Calculated properties

r2SCAN meta-GGA predicts that the (113) surface of Sr2OTe [P4/nmm] (remark: perhaps lowered by a distortion) has a surface energy of 0.36 J m-2.